DFT results

r²SCAN run on GeNbTa (Pnma) finished: average atomic basin volume of tantalum from Bader analysis = 16.4 Å^3, average atomic basin volume of niobium from Bader analysis = 16.1 Å^3, average atomic basin volume of germanium from Bader analysis = 18.6 Å^3
r2SCAN+U run on Bi₂FeMnO₆ (P1) finished: average Bader charge of Bi = 1.94 e, average Bader charge of Mn = 1.82 e, average Bader charge of Fe = 1.90 e, average Bader charge of O = -1.27 e
r²SCAN run on Au₅InZn₂ (Cmmm) finished: imaginary part of the interband dielectric function at 3 eV = 7.9, imaginary part of the interband dielectric function at 5 eV = 4.0
r²SCAN run on BiMg₂Na₃O₆ (C2/m) finished: cell volume per atom = 11.5 Å³ per atom
r²SCAN run on Au₃Ga (Cmcm) finished: unscreened intraband plasma energy = 6.48 eV, lowest of the three principal unscreened plasma energies = 6.06 eV, −ε_1/ε_2 at 633 nm = 0.92, absorptance averaged over the solar spectrum in the opaque limit = 25 %, visible light transmittance of a 10 nm film = 22 %, hyperbolic spectral bandwidth Δ(ħω) = 0.00 eV
r²SCAN run on RuIr5B4 (C2/m), 99Ru Mössbauer spectrum finished: isomer shift (IS) at the Ru site relative to Ru metal = -0.35 mm/s, quadrupolar coupling constant at the Ru nucleus = 0.25 mm/s, principal component of the electric field gradient at the ruthenium site = 3.17 ×10²¹ V/m², Ru quadrupolar asymmetry parameter η_Q = 0.48
r²SCAN run on O₂Ta₁₁ (P1) finished: cell volume per atom = 16.1 Å³ per atom
r2SCAN+rVV10 run on Br₈Cs₃HgTl₃ (R3̄m) finished: E_form = -1.26 eV per atom
r2SCAN+U run on Cs₂F₄V (I4/mmm) finished: cell volume per atom = 19.2 Å³ per atom
r²SCAN run on BCr (Cmcm) finished: color coordinate L* = 77, color coordinate a* = 4, color parameter b* = 6, C*_ab = 7
r²SCAN run on CeNNaO (R3̄m) finished: ab-plane hole mass = 1.1 m_0
r2SCAN+U run on PbNiCo3O8 (C2/m) finished: absolute local spin moment on Ni including SOC = 1.62 μB